We ran PET-OMAD-S (machine-learned potential) on Au2HgSiSe4 in Pmn21 and found that its average volume per atom is 24.5 Å³/atom.
We ran hybrid DFT (HSE06) on triclinic As3B4GaPSb in P1 (at a pressure of 6 GPa) and found that its computed band gap is 1.48 eV.